First-principles data

| Formula | Symmetry | System | Functional | Work function φ [eV] |
|---|---|---|---|---|
| cubic La₂₁Mn₈C₁₂Bi₇ | Fm3̄m | (110) surface, terminated by 2 Bi over 2 La and 4 La | r2SCAN | 2.94 |
| CaFe2Si2 | I4/mmm | (103) surface, ending in Fe over Si | r2SCAN | 3.77 |